Calculated properties

Formula; Symmetry; Case; Theory; Result
CSi7; P-4m2; neutral C vacancy, 32-atom cell; optB88-vdW; density of states N(E) averaged over approximately EF ± 0.4 eV 0.083 states/eV per atom
Sr2Ni4Mg3Zn3; Cmmm, no. 65; -; WC; density of states N(E) averaged over approximately EF ± 0.4 eV 0.518 states/eV per atom
Sr2Ag; C2/m, no. 12; substitutional barium on the strontium site (Ba_Sr) (3-fold site), on 1 of 24 sublattice sites; r2SCAN+SOC; density of states N(E) averaged over approximately EF ± 0.4 eV 0.820 states/eV per atom
La2PdAu3Ge4; P-4m2, no. 115; substitutional indium on the germanium site (In_Ge) (site 2 of 3), on 1 of 16 sublattice sites; BEEF-vdW; density of states N(E) averaged over approximately EF ± 0.4 eV 0.464 states/eV per atom
Hf3Te2; I4/mmm; -; hybrid DFT (HSE06); density of states N(E) averaged over approximately EF ± 0.4 eV 0.399 states/eV per atom
TaCrGaC; P-3m1, no. 164; -; hybrid DFT (HSE06); density of states N(E) averaged over approximately EF ± 0.4 eV 0.334 states/eV per atom
HfPtTe4; P-3m1, no. 164; neutral missing tellurium atom (v_Te) (next to 3 Hf), cell size N_atoms = 24; rev-vdW-DF2; density of states N(E) averaged over approximately EF ± 0.4 eV 0.389 states/eV per atom
Ta4MoS10; R3m, no. 160; -; DFT (r2SCAN); density of states N(E) averaged over approximately EF ± 0.4 eV 0.497 states/eV per atom
Fe5Sn; P-3m1; neutral Fe vacancy (next to 11 Fe and 3 Sn), 36-atom cell; hybrid DFT (HSE06); "density of states N(E) averaged over approximately EF ± 0.4 eV 0.299 states/eV per atom; spin polarisation in the vicinity of the Fermi level -22.99 %; total spin moment ms of the cell 80.43 Bohr magnetons; maximum local spin moment 3.160 Bohr magnetons"
Ta3Nb4N7; Amm2, no. 38; substitutional carbon on the nitrogen site (C_N) (site 1 of 7), 7.14% C-doped; DFT (r2SCAN); density of states N(E) averaged over approximately EF ± 0.4 eV 0.210 states/eV per atom
Sc3SiC; Pm-3m; -; r2SCAN+rVV10; density of states N(E) averaged over approximately EF ± 0.4 eV 0.422 states/eV per atom
HfZr7N8; C2/m; Se substituting for N (site 4 of 4), 1 in 24; DFT (r2SCAN); density of states N(E) averaged over approximately EF ± 0.4 eV 0.332 states/eV per atom
PbO2; Pnma, no. 62; substitutional rhenium on the lead site (Re_Pb), on 1 of 8 sublattice sites; r2SCAN+SOC; density of states N(E) averaged over approximately EF ± 0.4 eV 0.086 states/eV per atom
CaY2Au2AgIn3; Imm2, no. 44; -; DFT (r2SCAN); "density of states N(E) averaged over approximately EF ± 0.4 eV 0.412 states/eV per atom; GH 31.94 GPa; Hill Young's modulus EH 84.19 GPa; Poisson's ratio (Hill) 0.318; longitudinal wave speed cL in a polycrystal 3.749 km s⁻¹; transverse sound velocity vt of the polycrystalline aggregate 1.936 km s⁻¹"
CoAl3; P-3m1, no. 164; neutral missing cobalt atom (v_Co), cell size N_atoms = 36; r2SCAN+rVV10; "density of states N(E) averaged over approximately EF ± 0.4 eV 0.470 states/eV per atom; spin polarisation in the vicinity of the Fermi level -24.00 %; total spin moment ms of the cell 6.876 Bohr magnetons; maximum local spin moment 1.020 Bohr magnetons"
L12 TiPt3; Pm-3m; Zr substituting for Pt, 8.33% Zr; hybrid DFT (HSE06); density of states N(E) averaged over approximately EF ± 0.4 eV 0.516 states/eV per atom
SrFeRhP2; I-4m2, no. 119; -; DFT-PBEsol; "density of states N(E) averaged over approximately EF ± 0.4 eV 0.458 states/eV per atom; GH 55.97 GPa; Hill Young's modulus EH 140.9 GPa; single-crystal elastic constant C11 228.3 GPa; single-crystal elastic constant C12 88.56 GPa; single-crystal elastic constant C13 56.93 GPa"
Sc4IrCo2; R-3m, no. 166; neutral antisite cobalt on the iridium sublattice (Co_Ir), cell size N_atoms = 28; DFT-PBEsol; density of states N(E) averaged over approximately EF ± 0.4 eV 0.642 states/eV per atom
D019 WCo3; -; substitutional gallium on the cobalt site (Ga_Co), 5.56% Ga-doped; SCAN+rVV10; "density of states N(E) averaged over approximately EF ± 0.4 eV 0.614 states/eV per atom; spin polarisation in the vicinity of the Fermi level 10.15 %; total spin moment ms of the cell 8.214 Bohr magnetons; maximum local spin moment 0.856 Bohr magnetons"
Y2AuZn7; C222, no. 21; substitutional indium on the zinc site (In_Zn) (site 2 of 5), on 1 of 21 sublattice sites; DFT-PBEsol; density of states N(E) averaged over approximately EF ± 0.4 eV 0.515 states/eV per atom
TaRe3S4Te4; R3m, no. 160; -; DFT (r2SCAN); density of states N(E) averaged over approximately EF ± 0.4 eV 0.398 states/eV per atom
Zr3Co8Ni; Cm; neutral Zr vacancy (next to 12 Co and 4 Zr), 36-atom cell; SOGGA; "density of states N(E) averaged over approximately EF ± 0.4 eV 1.352 states/eV per atom; spin polarisation in the vicinity of the Fermi level -53.35 %; total spin moment ms of the cell 25.86 Bohr magnetons; maximum local spin moment 1.347 Bohr magnetons"
Hf2Pt9Zn; P4/mmm, no. 123; -; hybrid DFT (HSE06); density of states N(E) averaged over approximately EF ± 0.4 eV 0.411 states/eV per atom
Sc4Au2CuGa; R-3m; Sn substituting for Ga, 1 in 4; DFT (r2SCAN); density of states N(E) averaged over approximately EF ± 0.4 eV 0.691 states/eV per atom